a-Si3N4 with 4.3 F/nm² and 4.3 NH/nm², reaction N-H* + Ru(tmm)(CO)3 → N-Ru(CO)3(tmm·H)* (Ru(tmm)(CO)3 = tricarbonyl(trimethylenemethane)ruthenium), 1.16 nm² surface unit cell, gas-phase pressure of 10 Pa by transition-state theory on rev-vdW-DF2//r2SCAN+rVV10 (remark: this method missed its lab check on sticking probabilities; its edge-sharing tetrahedra may be unusually reactive; one patch of a glass that a learned potential made; the product can fall back, so it assumes a further step that takes 1 s; the saddle may be that of another motion; the slab has a lower form) => log10(r_net / s⁻¹) per site at 150 °C, competing reactions neglected -11.7, log10(r_net / s⁻¹) per site at 250 °C, competing reactions neglected -12.0, log10(r_net / s⁻¹) per site at 350 °C, competing reactions neglected -12.2, log10(r_net / s⁻¹) per site at 450 °C, competing reactions neglected -12.4